Computed values

formula	space group	case	theory	density of states within about 0.4 eV of the Fermi level [states/eV per atom]
Ta₆C₂N	P312	neutral C monovacancy (V_C) (site 2 of 2), 27-atom simulation cell	r2SCAN	0.340